Simulation summary

Compound  Symmetry  System  Method  Remark  Result
AlN (aluminium nitride)  -  Al self-interstitial (Al$_\text{i}$), charge state +2, total spin 1/2, approximate point group C3v  PBEsol on HSE06 geometries  this charge is never the stable one  total spin-up minus spin-down population of the Al atoms 0.59 electrons; total spin-up minus spin-down population of the N atoms 0.41 electrons
theta-aluminium oxide  C2/m  aluminum–oxygen divacancy (Vac$_\text{Al}$–Vac$_\text{O}$), spin-1/2 complex with net charge 0 and nearly Cs symmetry, on the aluminum and oxygen sites with 4 O and 3 Al neighbors at mean distances of 1.77 and 1.83 Å respectively  DD-PBE0 on HSE06 geometries  -  total spin-up minus spin-down population of the Al atoms -0.01 electrons; total spin-up minus spin-down population of the O atoms 1.01 electrons